Formula  Symmetry  Method  Result
MnTaMoO6  P42nm, #102  r2SCAN+U  average Bader volume of Mn 9.4 Å3; average Bader volume of Ta 9.1 Å3; average Bader volume of Mo 9.5 Å3; average Bader volume of O 12.7 Å3
Li2InAlTe4  I-4, #82  r2SCAN+rVV10  electric field gradient (EFG) Vzz at indium nuclei -0.04 ×10²¹ V/m²; indium electric field gradient (EFG) asymmetry parameter 0.00; absolute value of eQV_zz/h at the indium nucleus 0.743 MHz; highest In NQR frequency 0.124 MHz; electric field gradient (EFG) Vzz at aluminum nuclei 0.23 ×10²¹ V/m²; aluminum electric field gradient (EFG) asymmetry parameter 0.00